Relaxed structures from a DFT study of the gas-phase abstraction SiH(N(CH3)2)3 + Cl → SiH(N(CH2)(CH3))(N(CH3)2)2 + HCl

They can include metastable forms and fragments. Learned potentials proposed many of the starting structures.

The reactants' complex (6 C, 1 Cl, 19 H, 3 N and 1 Si atoms, doublet), relaxed in ωB97X-D3(BJ):
30
pbc="F F F"
C -0.45 -2.326 0.408
H 0.633 -2.242 0.244
H -0.895 -2.749 -0.515
H -0.611 -3.064 1.216
N -1.022 -1.043 0.755
C -2.46 -1.086 0.948
H -2.834 -0.099 1.263
H -2.999 -1.37 0.023
H -2.731 -1.814 1.735
Si -0.301 0.495 0.505
H -0.761 1.402 1.57
N 1.451 0.218 0.711
C 1.924 -0.269 1.996
H 2.944 0.098 2.184
H 1.924 -1.374 2.016
H 1.267 0.099 2.796
C 2.315 -0.071 -0.421
H 1.93 0.437 -1.314
H 2.363 -1.159 -0.611
H 3.331 0.3 -0.219
N -0.676 1.138 -1.024
C -0.678 2.563 -1.308
H -0.627 3.138 -0.374
H -1.601 2.843 -1.848
H 0.189 2.862 -1.924
C -0.845 0.299 -2.193
H -0.887 -0.762 -1.904
H -0.018 0.422 -2.92
H -1.786 0.541 -2.721
Cl 1.911 2.574 0.926
